Simulation summary

| Compound | Symmetry | Functional | Ruthenium 4d occupation number per atom | Occupied Ru 4d band center relative to the Fermi level [eV] | Platinum 5d occupation number per atom | Occupied Pt 5d band center relative to the Fermi level [eV] |
|---|---|---|---|---|---|---|
| Ru3Pt5 | P4/mmm, No. 123 | r2SCAN | 7.2 | -3.07 | 8.8 | -4.03 |